Simulation summary

orthorhombic Y₃NbO₇ (Cmcm) / SevenNet-0 (machine-learned potential) / volume 13.5 Å³/atom
ilmenite-type LiAsO₃ (R3̄), (112̄0) surface, 4.8 Å film / CHGNet 0.3.0 (machine-learned potential) / surface energy 0.47 J/m2
trigonal MgZnSSe (P3m1), (112̄0) surface, 4.0 Å film / PBE0@PBE / electron affinity 2.63 eV
rhombohedral ordered AlP₀.₂As₀.₈ (R3m) / MS2 (remark: doubtful: it includes the strain energy of another functional's geometry) / formation energy -0.62 eV/atom
RuIr, (110) surface slab, about 8 Å thick ({100} on the underlying cubic axes), with Ag for the outermost Ir / DFT (PBE) / density of states within about 0.2 eV of the Fermi level 1.218 states/eV per atom
orthorhombic Si₂P₂S (Cmc2₁), (010) surface, 9.4 Å film / DFT (PBE) / electron affinity 4.24 eV
In4Ga2As3Sb3 (Cm) / PET-MAD-S 1.6 (machine-learned potential) / shear modulus (Hill average) 25.29 GPa / Young's modulus (Hill average) 64.82 GPa / highest zone-centre vibration of the computed cell 239.0 cm⁻¹
Sn2AsBr (Pmn21) / DFT (LDA) (remark: doubtful: the gap is so narrow that the bands may be inverted) / hole mass (harmonic mean over directions) 0.322 m_e
monoclinic HfVS₄ (C2/m), ultrathin sheet, 2 layers / DFT (PBEsol) / work function 5.89 eV
monoclinic TiBr₃Cl (C2) / DFT (LDA) (remark: doubtful: it includes the strain energy of another functional's geometry) / formation energy -1.58 eV/atom
body-centered tetragonal ZnO, (100) surface, 5.5 Å film / PBEsol+D3(BJ) / ionization potential 5.54 eV [experiment: ZnO (P63mc): ionisation energy = 7.3 eV (n-type, photoelectric emission)]
monoclinic SnGeSb₄Te₄S₄ (Cm) / DFT (LDA) / formation energy -0.19 eV/atom
orthorhombic ordered Sn₀.₁₂₅Si₀.₃₇₅Ge₀.₅ (Pmm2) / DFT (PBEsol) / lattice constant a 4.022 Å / lattice constant b 8.055 Å / lattice constant c 5.675 Å
alpha-quartz SiO2 (P3221), (0001) surface, 5.5 Å film / DFT (LDA) / ionization potential 8.52 eV [experiment: SiO2 (amorphous): ionisation energy = 9.4 eV]
WRuO4 (Cmmm), (100) surface, 13.6 Å film / DFT (PBE) / mean distance to the nearest neighbour 1.920 Å / distance between the film's outermost nuclei 13.46 Å / shortest distance between two atoms 1.786 Å
tetragonal CaNiZnP₂ (I4̄m2) / DFT (PBEsol) / density of states within about 0.4 eV of the Fermi level 0.420 states/eV per atom
Al5P3Sb2 (I-4m2), (100) surface, 4.1 Å film / DFT (PBE) (remark: doubtful: it includes the strain energy of another functional's geometry) / surface energy 0.57 J/m2
orthorhombic HfPtSi (Pnma), (001) surface, 7.6 Å film / DFT (PBE) / work function 4.07 eV
trigonal LiAlS₂ (P3m1), neutral aluminum vacancy defect, 36-atom cell, from the pure elements / WC (remark: doubtful: it includes the strain energy of another functional's geometry) / formation energy 3.22 eV
monoclinic Ir₂PtNiSi₄ (Pm), zinc-for-iridium substitution (next to 2 Ir, 2 Ni and 6 Si), 1 in 8 / DFT (LDA) / density of states within about 0.4 eV of the Fermi level 0.231 states/eV per atom
Sc2Pt3Si2 (Pbam), (010) surface, 4.3 Å film / DFT (PBE) / work function 3.50 eV
hexagonal Cu₂GaBi (P6̄m2) / DFT (PBEsol) (remark: doubtful) / density of states within about 0.4 eV of the Fermi level 0.306 states/eV per atom
Ta3CrTe7Se, sheet / MACE-MPA-0 (machine-learned potential) / energy of mixing from Ta3CrSe8 and Ta3CrTe8 as such sheets -18.10 meV/atom
zinc-blende CdS, (110) surface, 10.4 Å film / Stillinger-Weber (force field) / surface energy 0.92 J/m2